{"compound": "wurtzite GaN", "space_group": "P63mc, hexagonal", "system": "lithium replacing gallium complexed with an interstitial lithium atom, charge +1, spin 1, about Cs symmetry, nucleus: Ga with 4 N at 1.91 to 1.98 Å and 1 Li at 2.63 Å, 1.98 Å from the atom with the most spin, mean of 2 alike", "method": "PBEsol on HSE06 geometries", "remark": "the isotropic part lacks core polarization", "isotropic ⁶⁹Ga hyperfine coupling a [MHz]": -32.0, "axial ⁶⁹Ga hyperfine coupling b (A∥ = a + 2b) [MHz]": 1.02}
{"compound": "β-Ga2O3", "system": "lithium replacing gallium complexed with silicon replacing gallium, charge 0, spin 1/2, on the Ga site with 4 O at a mean 1.84 Å and the Ga site with 4 O at a mean 1.84 Å, about C1 symmetry, nucleus: Ga with 4 O at 1.81 to 1.89 Å, 1.89 Å from the atom with the most spin", "method": "DD-PBE0 on HSE06 geometries", "remark": "the isotropic part lacks core polarization", "isotropic ⁶⁹Ga hyperfine coupling a [MHz]": -82.8, "axial ⁶⁹Ga hyperfine coupling b (A∥ = a + 2b) [MHz]": 1.42}
{"compound": "zinc-blende GaP", "space_group": "F-43m", "system": "S on P's site next to a vacancy of Ga, charge -1, spin 1/2, about Cs symmetry, nucleus: Ga with 4 P at 2.34 to 2.38 Å, 2.34 Å from the atom with the most spin, mean of 2 alike", "method": "DD-PBE0 on HSE06 geometries", "remark": "the isotropic part lacks core polarization", "isotropic ⁶⁹Ga hyperfine coupling a [MHz]": -29.5, "axial ⁶⁹Ga hyperfine coupling b (A∥ = a + 2b) [MHz]": 1.27}